DFT results

Crystal	Symmetry	Method	Remark	Result	experiment
DyAg2In	Fm-3m	r2SCAN	-	highest lattice vibrational frequency 147 cm^-1; phonon band center 93 cm^-1; Debye temperature from the first moment of the phonon density of states 179 K; max. phononic bandgap width 0 cm^-1; zero-point vibrational energy 17.4 meV per atom; cV(298 K) 0.199 J g⁻¹ K⁻¹	-
BaPr2NiO5 (barium praseodymium nickel oxide)	Immm, no. 71	r2SCAN+U	-	highest lattice vibrational frequency 706 cm^-1; highest LO phonon frequency at Γ 706 cm^-1; phonon band center 262 cm^-1; Debye temperature from the first moment of the phonon density of states 502 K; max. phononic bandgap width 118 cm^-1; zero-point vibrational energy 48.6 meV per atom	-
8H-SiC	-	r2SCAN	-	highest lattice vibrational frequency 978 cm^-1; highest LO phonon frequency at Γ 978 cm^-1; phonon band center 602 cm^-1; Debye temperature from the first moment of the phonon density of states 1156 K; max. phononic bandgap width 108 cm^-1; zero-point vibrational energy 112.0 meV per atom	SiC (3C, F-43m): Debye temperature 1200 K (quoted as acoustic-phonon Debye temperature, approximate); SiC (β, F-43m): zone-centre LO phonon 970 cm⁻¹
AgIn3Sb2Te2	P-4m2	r2SCAN+rVV10	may be too low, without LO-TO splitting	highest lattice vibrational frequency 190 cm^-1	-
NdCrS3 (neodymium chromium sulfide)	Pnma, no. 62	r2SCAN	-	highest lattice vibrational frequency 381 cm^-1; highest LO phonon frequency at Γ 380 cm^-1; phonon band center 219 cm^-1; Debye temperature from the first moment of the phonon density of states 419 K; max. phononic bandgap width 0 cm^-1; zero-point vibrational energy 40.6 meV per atom	-
GePS	Pnna, no. 52	r2SCAN+rVV10	-	highest lattice vibrational frequency 434 cm^-1; phonon band center 247 cm^-1; Debye temperature from the first moment of the phonon density of states 474 K; max. phononic bandgap width 56 cm^-1; zero-point vibrational energy 45.9 meV per atom; cV(298 K) 0.480 J g⁻¹ K⁻¹	-
AlScCaSiO6	P2_1/c, no. 14	r2SCAN	-	highest lattice vibrational frequency 1044 cm^-1; phonon band center 449 cm^-1; Debye temperature from the first moment of the phonon density of states 861 K; max. phononic bandgap width 95 cm^-1; zero-point vibrational energy 83.5 meV per atom; cV(298 K) 0.723 J g⁻¹ K⁻¹	-
Tl2Hg3S4 (thallium mercury sulfide)	C2/c, no. 15	r2SCAN+rVV10	-	highest lattice vibrational frequency 352 cm^-1; phonon band center 128 cm^-1; Debye temperature from the first moment of the phonon density of states 246 K; max. phononic bandgap width 47 cm^-1; zero-point vibrational energy 23.8 meV per atom; cV(298 K) 0.188 J g⁻¹ K⁻¹	-
MgZnRhO4 (magnesium zinc rhodium oxide)	Imma, no. 74	r2SCAN	has imaginary modes; may be too low, without LO-TO splitting	highest lattice vibrational frequency 681 cm^-1	-
Sr2Pt(OH)8	P21/c	r2SCAN	-	highest lattice vibrational frequency 3762 cm^-1; phonon band center 900 cm^-1; Debye temperature from the first moment of the phonon density of states 1726 K; max. phononic bandgap width 1674 cm^-1; zero-point vibrational energy 167.3 meV per atom; cV(298 K) 0.535 J g⁻¹ K⁻¹	-
SrPtIrO6 (strontium platinum iridium oxide)	P312, no. 149	r2SCAN	-	highest lattice vibrational frequency 687 cm^-1; phonon band center 365 cm^-1; Debye temperature from the first moment of the phonon density of states 699 K; max. phononic bandgap width 151 cm^-1; zero-point vibrational energy 67.8 meV per atom; cV(298 K) 0.295 J g⁻¹ K⁻¹	-
FrNiCoF6 (francium nickel cobalt fluoride)	Imma, no. 74	r2SCAN+U	-	highest lattice vibrational frequency 595 cm^-1; highest LO phonon frequency at Γ 579 cm^-1; phonon band center 249 cm^-1; Debye temperature from the first moment of the phonon density of states 478 K; max. phononic bandgap width 10 cm^-1; zero-point vibrational energy 46.4 meV per atom	-
SrPt2O6 (strontium platinum oxide)	P-31m, no. 162	r2SCAN	may be too low, without LO-TO splitting	highest lattice vibrational frequency 657 cm^-1	-
Y2CoIn8	P4/mmm	r2SCAN	-	highest lattice vibrational frequency 200 cm^-1; phonon band center 114 cm^-1; Debye temperature from the first moment of the phonon density of states 219 K; max. phononic bandgap width 0 cm^-1; zero-point vibrational energy 21.2 meV per atom; cV(298 K) 0.231 J g⁻¹ K⁻¹	-
Nd3NaGeS7	P6_3, no. 173	r2SCAN	-	highest lattice vibrational frequency 436 cm^-1; highest LO phonon frequency at Γ 436 cm^-1; phonon band center 201 cm^-1; Debye temperature from the first moment of the phonon density of states 385 K; max. phononic bandgap width 57 cm^-1; zero-point vibrational energy 37.3 meV per atom	-
CoAsO4	I41md	r2SCAN+U	-	highest lattice vibrational frequency 859 cm^-1; phonon band center 474 cm^-1; Debye temperature from the first moment of the phonon density of states 909 K; max. phononic bandgap width 80 cm^-1; zero-point vibrational energy 88.1 meV per atom; cV(298 K) 0.496 J g⁻¹ K⁻¹	-
Ba2GeSe2S2	P2_1/m, no. 11	r2SCAN+rVV10	-	highest lattice vibrational frequency 411 cm^-1; highest LO phonon frequency at Γ 409 cm^-1; phonon band center 154 cm^-1; Debye temperature from the first moment of the phonon density of states 295 K; max. phononic bandgap width 74 cm^-1; zero-point vibrational energy 28.6 meV per atom	-
LiMoO6P	P2_1/c, no. 14	r2SCAN	-	highest lattice vibrational frequency 1151 cm^-1; highest LO phonon frequency at Γ 1143 cm^-1; phonon band center 470 cm^-1; Debye temperature from the first moment of the phonon density of states 902 K; max. phononic bandgap width 207 cm^-1; zero-point vibrational energy 87.4 meV per atom	-
A-La2O3	-	r2SCAN	-	highest lattice vibrational frequency 558 cm^-1; highest LO phonon frequency at Γ 558 cm^-1; phonon band center 253 cm^-1; Debye temperature from the first moment of the phonon density of states 485 K; max. phononic bandgap width 0 cm^-1; zero-point vibrational energy 47.0 meV per atom	Debye temperature 433 K
H	Pa-3, no. 205	r2SCAN+rVV10	At 298 K the displacement of H is too large for harmonic theory to hold	highest lattice vibrational frequency 4417 cm^-1; phonon band center 866 cm^-1; Debye temperature from the first moment of the phonon density of states 1662 K; max. phononic bandgap width 4143 cm^-1; zero-point vibrational energy 161.1 meV per atom; cV(298 K) 19.6 J g⁻¹ K⁻¹	H2 (hexagonal, P63/mmc): Debye temperature 110 K
TiZrCa2Ge2O10	P-1, no. 2	r2SCAN	-	highest lattice vibrational frequency 900 cm^-1; phonon band center 373 cm^-1; Debye temperature from the first moment of the phonon density of states 716 K; max. phononic bandgap width 0 cm^-1; zero-point vibrational energy 69.4 meV per atom; cV(298 K) 0.572 J g⁻¹ K⁻¹	-
CrBF5	C2/c, no. 15	r2SCAN+U	-	highest lattice vibrational frequency 1203 cm^-1; highest LO phonon frequency at Γ 1203 cm^-1; phonon band center 402 cm^-1; Debye temperature from the first moment of the phonon density of states 772 K; max. phononic bandgap width 168 cm^-1; zero-point vibrational energy 74.8 meV per atom	-
Ba2InTaO6 (barium indium tantalum oxide)	Fm-3m, no. 225	r2SCAN	-	highest lattice vibrational frequency 817 cm^-1; phonon band center 289 cm^-1; Debye temperature from the first moment of the phonon density of states 555 K; max. phononic bandgap width 96 cm^-1; zero-point vibrational energy 53.8 meV per atom; cV(298 K) 0.309 J g⁻¹ K⁻¹	-
MgTiWP3O12	Cc, no. 9	r2SCAN+U	-	highest lattice vibrational frequency 1271 cm^-1; highest LO phonon frequency at Γ 1271 cm^-1; phonon band center 490 cm^-1; Debye temperature from the first moment of the phonon density of states 939 K; max. phononic bandgap width 162 cm^-1; zero-point vibrational energy 91.0 meV per atom	-